## tetragonal ditantalum silicide (Ta2Si) (No. 140), isolated [001] wire in vacuum, 0.85 nm in diameter,, modeled as a periodic Ta12Si6 cell of 18 atoms
PBEsol on rescaled r2SCAN geometries results
remark: not checked against measurements
excess energy with respect to bulk at 0 K: 1.560 eV per atom
(E − E_bulk)/A at 0 K (A the nominal surface area): 3.35 J/m²